compound  theory  remark  work of separation [J/m2]
(60-61) twin in WC-type TaN  PBEsol  not checked against measurements; a lower structure may exist  4.04